Simulation summary

ordered Hf2.5Ti0.5MoN2 [C2] was studied in r2SCAN, where its calculated density equals 11.51 g/cm³, its ⟨dNN⟩ equals 2.109 Å, its lattice parameter along the a axis equals 6.189 Å, its length of lattice vector b equals 8.955 Å, its lattice parameter c equals 6.188 Å and its conventional unit-cell parameter β equals 91.27 deg.
ordered ZrGe0.5Si0.5O4 [I-4] was studied in PBE, where its calculated density equals 5.459 g/cm³, its ⟨dNN⟩ equals 1.801 Å, its lattice parameter along the a axis equals 4.844 Å, its lattice parameter c equals 10.66 Å and its mean interatomic distance between zirconium and its 8 nearest neighbouring atoms equals 2.226 Å.
Within PBEsol, Sc2GaAlSe6 [R3] is found to have a calculated density of 4.911 g/cm³, a ⟨dNN⟩ of 2.575 Å, a lattice parameter along the a axis of 6.594 Å, a lattice parameter c of 17.79 Å and a mean interatomic distance between scandium and its 6 nearest neighbouring atoms of 2.680 Å.
Within PBEsol, PNbO4 [Pna21] is found to have a calculated density of 3.999 g/cm³, a ⟨dNN⟩ of 1.737 Å, a lattice parameter along the a axis of 5.396 Å, a length of lattice vector b of 4.932 Å, a lattice parameter c of 11.72 Å and a mean interatomic distance between phosphorus and its 3 nearest neighbouring atoms of 1.718 Å.
AgBiMo2O8 [I-4] was studied in PBEsol, where its calculated density equals 6.736 g/cm³, its ⟨dNN⟩ equals 1.889 Å, its lattice parameter along the a axis equals 5.253 Å, its lattice parameter c equals 11.38 Å and its mean interatomic distance between molybdenum and its 4 nearest neighbouring atoms equals 1.776 Å.
ordered MgSn0.5Ge0.5O2 [Pm] was studied in PBE, where its calculated density equals 4.051 g/cm³, its ⟨dNN⟩ equals 2.011 Å, its lattice parameter along the a axis equals 4.938 Å, its length of lattice vector b equals 3.443 Å, its lattice parameter c equals 7.496 Å and its conventional unit-cell parameter β equals 102.1 deg.
HfW3O8 [Pmmm] was studied in PBEsol, where its calculated density equals 10.41 g/cm³, its ⟨dNN⟩ equals 1.993 Å, its lattice parameter along the a axis equals 2.807 Å, its length of lattice vector b equals 6.942 Å, its lattice parameter c equals 7.027 Å and its mean interatomic distance between tungsten and its 6 nearest neighbouring atoms equals 2.026 Å.
Within PBEsol, ordered Li4Au2GaAs0.5P0.5 [Pm] is found to have a calculated density of 7.836 g/cm³, a ⟨dNN⟩ of 2.596 Å, a lattice parameter along the a axis of 7.472 Å, a length of lattice vector b of 4.310 Å, a lattice parameter c of 7.594 Å and a conventional unit-cell parameter β of 109.4 deg.
Within LDA, ordered BaI1.25Cl0.75 [Pm] is found to have a calculated density of 5.144 g/cm³, a ⟨dNN⟩ of 3.185 Å, a lattice parameter along the a axis of 8.379 Å, a length of lattice vector b of 4.952 Å, a lattice parameter c of 10.11 Å and a conventional unit-cell parameter β of 96.80 deg.
Within r2SCAN, In2ScGaAl4O12 [P1] is found to have a calculated density of 4.861 g/cm³, a ⟨dNN⟩ of 1.864 Å, a lattice parameter along the a axis of 6.168 Å, a length of lattice vector b of 6.362 Å, a lattice parameter c of 6.648 Å and a mean interatomic distance between gallium and its 6 nearest neighbouring atoms of 2.010 Å.
Li4S3O [P3m1] was studied in PBE, where its calculated density equals 1.993 g/cm³, its ⟨dNN⟩ equals 2.209 Å, its lattice parameter along the a axis equals 3.853 Å, its lattice parameter c equals 9.070 Å, its ⟨dNN⟩ for O equals 1.751 Å and its ⟨dNN⟩ for S equals 2.026 Å.
Within PBEsol, HfZrSiGeO8 [I-4m2] is found to have a calculated density of 6.085 g/cm³, a ⟨dNN⟩ of 1.772 Å, a lattice parameter along the a axis of 6.664 Å, a lattice parameter c of 6.127 Å, a mean interatomic distance between silicon and its 4 nearest neighbouring atoms of 1.649 Å and a mean interatomic distance between germanium and its 4 nearest neighbouring atoms of 1.754 Å.